hexagonal GeO2(0001) slab, film thickness 7.7 Å by LDA -> conduction band minimum below the vacuum level 6.00 eV